First-principles data

We ran rev-vdW-DF2 on the reaction Mo(acac)* → Mo* + acac* on Mo(321) (acac: acetylacetonate) and found that its breaking Mo-C bond distance at the TS is 3.11 Å, its magnitude of the TS imaginary frequency with the slab atoms held fixed is 70 1/cm, its Q_ads^TS (Bader, net) is -1.11 e and its ZPE correction to the forward barrier is 0.03 eV.